When the reaction Al(CH2CHCH2)I2* → AlI2* + CH2CHCH2* on Al/Co-terminated CoAl(110) is calculated with harmonic transition-state theory on rev-vdW-DF2 (remark: this method missed its lab check on barriers; only an estimate, as no saddle converged), the log10 of the reaction probability per collision from the gas (300 °C) is 0.0. We ran r2SCAN+rVV10 on atomic H adsorbed on TiN(111), with a full layer of NH in the places of the next N (coverage 1.08 per nm²) (remark: not checked against measurements; an idealized termination) and found that its adsorption energy (negative if bound) is -2.10 eV and its adsorption energy (against half a free H2 molecule) is 0.23 eV. We ran r2SCAN meta-GGA on F at an interstitial site of the Σ5 (310)[001] symmetrical tilt boundary in CsCl-structured RhAl (1 solute atom per 0.84 nm²) (remark: not checked against measurements) and found that its segregation energy from an interstitial site in bulk RhAl (negative if bound) (most stable site) is -3.21 eV. When an ordered alloy with Cd on 1 of 8 Al sites in AlN [P63mc] (wurtzite structure, neutral Al7CdN8 cell of symmetry P3m1, in tension along [0001], other stresses relaxed) is calculated with r2SCAN meta-GGA, the true tensile stress (at 13.8% tensile strain) is 33.6 GPa.